Simulation summary

MoSiC₂ (P4̄m2) by SevenNet-0 (machine-learned potential) -> softest optical mode frequency at q = 0 (negative if unstable) 160.4 cm-1